Calculated properties

| compound | case | method | remark | result |
|---|---|---|---|---|
| (101)-oriented alpha-cristobalite SiO2 with 4.9 Q3 Si-OH surface sites per nm² | band of the umbrella of CH3 bonded to Si (3 modes per cell) at the reacting site before the step O-SiMe3* + ZrCl4 → O-ZrCl3* + SiMe3Cl (earlier: SiMe3(NMe2) binds at O-H and loses NMe2 as HNMe2), slab model with a cell area of 1.6 nm² | PBEsol | not checked against measurements; rough, from few k-points | integrated IR absorption intensity per cell, summed over both in-plane polarisations 99 km/mol |
| amorphous InGaZnO4 with 6.9 OH per nm² | band of the O-H stretch of hydrogen-bonded OH bonded to Ga (one mode per cell) at the reacting site after the step O-H* + O-AlMe2* → (O)2AlMe* + CH4 (earlier: AlMe3 monomer binds at O-H and loses Me as CH4), 1.2 nm² cell | rev-vdW-DF2 | not checked against measurements; one small patch, and a learned potential made the glass; the product may have lower forms | IR intensity per cell with the field normal to the surface 6.1 km/mol |
| surface-hydroxylated α-Al2O3(0001) with bridge-bonded OH at an areal density of 15.3 nm⁻² | band of the Si-O stretch of O bonded to two Al and Si (one mode per cell) at the reacting site before the step O-H* + O-SiMe2(NMe2)* → (O)2SiMe2* + HNMe2 (earlier: SiMe2(NMe2)2 binds at O-H and loses NMe2 as HNMe2), slab model with a cell area of 1.4 nm² | PBEsol | not checked against measurements | IR intensity per cell with the field normal to the surface 160 km/mol |
| bare Ir(111) | band of the symmetric C-H stretch of CH3 bonded to Ir (one mode per cell) at the reacting site after the step SiMe3* → SiMe2* + Me* (earlier: SiMe3(NMe2) dissociates at its bond to NMe2), 1.0 nm² cell | r²SCAN+rVV10 | not checked against measurements; the product may have lower forms | IR intensity per cell with the field normal to the surface 6.0 km/mol |
| clean Mo(110) surface | band of the umbrella of CH3 bonded to C (mixed with the antisymmetric deformation of CH3 bonded to C; the higher in wavenumber of 2 such; one mode per cell) at the reacting site after the step ZnEt2 → ZnEt* + Et*, slab model with a cell area of 1.1 nm² | PBEsol | not checked against measurements; the product may have lower forms | IR intensity per cell with the field normal to the surface 1.9 km/mol |
| NH2/H-terminated AlN(10-10) (one NH2 on each surface Al, one H on each surface N) | band of the antisymmetric Al-N stretch of NH bonded to three Al (9 modes per cell), slab model with a cell area of 0.9 nm² | rev-vdW-DF2 | not checked against measurements | IR intensity per cell with the field normal to the surface 3.4 km/mol |
| β-Si3N4(0001) with surface densities of 6.0 nm⁻² for OH and 6.0 nm⁻² for NH | band of the rock of CH3 bonded to Si (mixed with the torsion of OH bonded to Si; the 3rd highest in wavenumber of 3 such; 3 modes per cell) at the reacting site after the step O-H* + SiMe3(NMe2) → O-SiMe3* + HNMe2, slab model with a cell area of 1.5 nm² | PBEsol | not checked against measurements; the product may have lower forms; less sure, as it couples to atoms that were held; rough, from few k-points | integrated IR absorption intensity per cell, summed over both in-plane polarisations 150 km/mol |
| clean Ru(0001) surface | band of the symmetric Ga-C stretch of CH3 bonded to Ga (one mode per cell) at the reacting site after the step GaMe3 → GaMe2* + Me*, slab model with a cell area of 1.0 nm² | r²SCAN+rVV10 | not checked against measurements; the product may have lower forms | IR intensity per cell with the field normal to the surface 5.7 km/mol |